| Formula | Symmetry | Theory | Remark | Magnetization M [μB/atom] |
|---|---|---|---|---|
| Zr3AsSe3 | P3m1 | DFT (r2SCAN) | the magnetic order is undecided | 0.00 |
| PdCu3Zn4 | Im-3m | DFT (r2SCAN) | - | 0.00 |
| TaSbO4 | C2/c | r2SCAN+rVV10 | - | 0.00 |
| BiCuO2 | P21/m | DFT (r2SCAN) | - | 0.00 |
| GaTeI | Pnnm | HSE06+D3 | - | 0.00 |
| Ga(NH2)F2 | Cmc21 | r2SCAN+rVV10 | - | 0.00 |
| CaMn2As2 | I4/mmm | DFT (r2SCAN) | - | 0.00 |
| TiVSi4 | F222 | DFT (PBEsol) | - | 0.00 |
| Cs2AgBiI6 | I4/m | r2SCAN+rVV10 | - | 0.00 |
| K2NaPO4 | I-4 | r2SCAN+rVV10 | - | 0.00 |
| CuNbOCl4 | P4/n | r2SCAN+rVV10 | - | 0.00 |
| LiUSiO5 | Cc | DFT (r2SCAN) | - | 0.00 |
| NaHfS2 | R-3m | DFT (r2SCAN) | - | 0.00 |
| KMo3Te3 | P63/m | r2SCAN+rVV10 | - | 0.00 |
| FrHgSb | P63/mmc | optB86b-vdW | - | 0.00 |
| ThTe | Pm-3m | r2SCAN+rVV10 | - | 0.00 |
| L21 LaAg2In | - | r2SCAN+rVV10 | - | 0.00 |
| LiBeB4N5 | Pbcm | r2SCAN+rVV10 | - | 0.00 |
| Na5Si(PO4)3 | R-3 | DFT (PBEsol) | - | 0.00 |
| TlMgCl3 | Pm-3m | DFT (PBEsol) | - | 0.00 |
| YCuZn2O4 | P-3m1 | DFT (r2SCAN) | - | 0.00 |
| BeP2O6 | C2221 | r2SCAN+rVV10 | - | 0.00 |
| NaBi(IO3)4 | P21212 | r2SCAN+rVV10 | - | 0.00 |
| BiO(NO3) | Aem2 | vdW-DF-cx | - | 0.00 |